We ran DFT-PBEsol on Al4GaInN6 (space group Cm) and found that its mean electron mass is 0.25 electron masses.